At the DFT-HSE06 level, an O vacancy (VO) in low quartz (SiO2) (charge +1, spin 1/2, about C1 symmetry, nucleus: O with 2 Si at 1.61 to 1.62 Å, 1.62 Å from the atom with the most spin, the 3rd highest in isotropic coupling's size of 3 such) (remark: this charge is never the stable one) shows an a_iso(¹⁷O) of -54.0 MHz, a ¹⁷O dipolar hyperfine coupling T (A∥ = a_iso + 2T) of -12.6 MHz, a CQ(¹⁷O) of -5.17 MHz, an electric field gradient asymmetry parameter of 0.36, a Voronoi atomic spin population ρ of 0.076 electrons and a s-orbital spin population in the atom's PAW sphere of 0.006 electrons.